Computed values

With r2SCAN with HSE06's shift, we obtain for Sb-Se-As-Ge glass (35 at.% Se, 20 at.% As and 10 at.% Ge, balance Sb) (remark: a learned potential made the glass; this method failed a lab check: Tauc gap, between like materials) a theoretical Tauc gap of 0.741 eV.